With LAK ΔSCF on r2SCAN geometries, we obtain for an O atom (neighbours Zn at 2.00 Å (which has 4 O), Zn at 2.02 Å (4 O), Zn at 2.08 Å (4 O), In at 2.15 Å (5 O); 2.62 Å from the defect) at interstitial H (charge -1; as H on metal; nearest metals Zn at 1.8 Å, In at 1.9 Å, Zn at 2.7 Å, Ga at 2.7 Å and In at 2.8 Å) in low-density a-InGaZnO$_{4}$ model with ρ = 5.24 g·cm⁻³ (remark: not checked against measurements; a learned potential made the glass; usually not the lowest form at this charge; includes a lasting rearrangement of the glass; without the cell's charged background, about 0.2 eV higher per unit of positive charge) an oxygen 1s core-level binding energy minus its mean value in the film without defects of -0.71 eV.